Crystal  System  Theory  Remark  Result
inward migration of boron at the Ni/Si-terminated (010) surface of NiSi  axes b < a < c, 1.7 B atoms/nm², from its most stable site on the surface to that up to 2.15 Å deep  RPBE + harmonic transition-state theory on rescaled rev-vdW-DF2 geometries and vibrations  not checked against measurements  decimal logarithm of the rate constant k in reciprocal seconds at 200 °C 0.3; decimal logarithm of the rate constant k in reciprocal seconds at 300 °C 2.5; decimal logarithm of the rate constant k in reciprocal seconds at 400 °C 4.1
non-crystalline HfSiO$_4$  reaction Hf-O + H2S → Hf-SH + H-O of one molecule with one Hf-O bond, at one 2.06 Å bond picked as typical, with the attacked Hf bonded to 6 O, and the leaving O to 3 Hf at angles of 111° and 115° to the bond  transition-state theory on r2SCAN+rVV10  not checked against measurements; a learned potential made the glass; other bonds change too; may be several orders of magnitude too high; the search is unsure in glasses with a metal; the attacked bond doesn't fully break; no tunnelling or back reaction  log10 of the rate constant in s⁻¹ from the pre-reaction complex at 25 °C 2.9; log10 of the rate in s⁻¹, normalized per bond, at the equilibrium gas loading for 1 bar and 25 °C -20.7
outward diffusion of N at the Mo(111) surface  the most weakly bound atom of an adsorbed layer of 9.7 N atoms/nm² (5 per cell), with the others left on the surface, from its most stable site up to 2.15 Å deep to that on the surface  r2SCAN+rVV10 + harmonic transition-state theory on rescaled rev-vdW-DF2 geometries and vibrations  not checked against measurements; the layer reconstructs the surface, and other reconstructions may be lower; metastable, as a structure with one of the layer's atoms under the surface lies lower; a whole plane shifted sideways, so it may depend on the slab's size; rough, as the saddle is mainly a motion of other atoms; the saddle leads to a state with another adatom moved  decimal logarithm of the rate constant k in reciprocal seconds at 200 °C -0.4; decimal logarithm of the rate constant k in reciprocal seconds at 300 °C 1.9; decimal logarithm of the rate constant k in reciprocal seconds at 400 °C 3.6
sulfur outdiffusion at the ruthenium (10$\bar{1}$1) surface  1.5 S atoms/nm², from its most stable site 2.15 to 4.3 Å deep to that on the surface  RPBE + harmonic transition-state theory on rescaled rev-vdW-DF2 geometries and vibrations  not checked against measurements; a host atom moved far off its site; the saddle leads to a state with a displaced host atom  decimal logarithm of the rate constant k in reciprocal seconds at 200 °C 9.9; decimal logarithm of the rate constant k in reciprocal seconds at 300 °C 10.4; decimal logarithm of the rate constant k in reciprocal seconds at 400 °C 10.8
non-crystalline La$_2$Si$_2$O$_7$  reaction Si-O + H2 → Si-H + H-O of one molecule with one Si-O bond, at one 1.61 Å bond picked as typical, with the attacked Si bonded to 4 O, and the leaving O to 1 Si and 2 La at angles of 100° and 143° to the bond  transition-state theory on r2SCAN+rVV10  not checked against measurements; a learned potential made the glass; may be several orders of magnitude too high; the search is unsure in glasses with a metal; includes the molecule's move from another atom, where it may react more easily; the attacked bond doesn't fully break; no tunnelling or back reaction  log10 of the rate constant in s⁻¹ from the pre-reaction complex at 25 °C -15.0
oxygen outdiffusion at the palladium (111) surface  the most weakly bound atom of an adsorbed layer of 10.1 O atoms/nm² (6 per cell), with the others left on the surface, from its most stable site up to 2.15 Å deep to that on the surface  rev-vdW-DF2 + harmonic transition-state theory  not checked against measurements; a host atom moved far off its site; metastable, as a structure with a displaced host atom lies lower; the highest saddle may be that of a move along the surface; rough, as the saddle is mainly a motion of other atoms; the saddle leads to a state with another adatom moved  decimal logarithm of the rate constant k in reciprocal seconds at 200 °C 5.4; decimal logarithm of the rate constant k in reciprocal seconds at 300 °C 6.8; decimal logarithm of the rate constant k in reciprocal seconds at 400 °C 7.8
outward diffusion of S at the Al-terminated γ-TiAl(110) surface  indices of the four-atom cell, 1.5 S atoms/nm², from its most stable site 2.15 to 5 Å deep to that up to 2.15 Å deep  r2SCAN+rVV10 + harmonic transition-state theory on rescaled rev-vdW-DF2 geometries and vibrations  not checked against measurements; the slab may have a lower magnetic state; metastable, as a structure with a displaced host atom lies lower  decimal logarithm of the rate constant k in reciprocal seconds at 200 °C -6.6; decimal logarithm of the rate constant k in reciprocal seconds at 300 °C -3.2; decimal logarithm of the rate constant k in reciprocal seconds at 400 °C -0.8
F migration (outward) at IrSi(011) (Si termination)  axes b < a < c, the most weakly bound atom of an adsorbed layer of 5.1 F atoms/nm² (4 per cell), with the others left on the surface, from its most stable site up to 2.15 Å deep to that on the surface  rev-vdW-DF2 + harmonic transition-state theory  not checked against measurements; a host atom moved far off its site; a lower route may have been missed  decimal logarithm of the rate constant k in reciprocal seconds at 200 °C -6.0; decimal logarithm of the rate constant k in reciprocal seconds at 300 °C -2.7; decimal logarithm of the rate constant k in reciprocal seconds at 400 °C -0.4
outward diffusion of S at the Ti(0001) surface  1.9 S atoms/nm², from its most stable site 2.15 to 4.3 Å deep to that up to 2.15 Å deep  RPBE + harmonic transition-state theory on rescaled rev-vdW-DF2 geometries and vibrations  not checked against measurements; magnetic, but relaxed without spin  decimal logarithm of the rate constant k in reciprocal seconds at 200 °C -4.9; decimal logarithm of the rate constant k in reciprocal seconds at 300 °C -1.8; decimal logarithm of the rate constant k in reciprocal seconds at 400 °C 0.4
P in-diffusion at Si-terminated tetragonal WSi$_2$(112)  1.2 P atoms/nm², from its most stable site on the surface to that up to 2.15 Å deep  r2SCAN+rVV10 + harmonic transition-state theory on rescaled rev-vdW-DF2 geometries and vibrations  not checked against measurements; rough, as the saddle is mainly a motion of other atoms; the saddle leads to a state with a displaced host atom  decimal logarithm of the rate constant k in reciprocal seconds at 200 °C -42.5; decimal logarithm of the rate constant k in reciprocal seconds at 300 °C -32.9; decimal logarithm of the rate constant k in reciprocal seconds at 400 °C -26.1
inward diffusion of H at the stepped Rh(211) surface  the most weakly bound atom of an adsorbed layer of 15.5 H atoms/nm² (11 per cell), with the others left on the surface, from its most stable site on the surface to that up to 2.15 Å deep, no tunneling  r2SCAN+rVV10 + harmonic transition-state theory on rescaled rev-vdW-DF2 geometries and vibrations  not checked against measurements; the slab may have a lower magnetic state  decimal logarithm of the rate constant k in reciprocal seconds at 200 °C 4.7; decimal logarithm of the rate constant k in reciprocal seconds at 300 °C 6.2; decimal logarithm of the rate constant k in reciprocal seconds at 400 °C 7.2
F diffusion into the W(110) surface  the most weakly bound atom of an adsorbed layer of 10.5 F atoms/nm² (6 per cell), with the others left on the surface, from its most stable site on the surface to that up to 2.15 Å deep  BEEF-vdW + harmonic transition-state theory on rescaled rev-vdW-DF2 geometries and vibrations  not checked against measurements; the saddle leads to a state with another adatom moved  decimal logarithm of the rate constant k in reciprocal seconds at 200 °C -43.8; decimal logarithm of the rate constant k in reciprocal seconds at 300 °C -34.0; decimal logarithm of the rate constant k in reciprocal seconds at 400 °C -27.1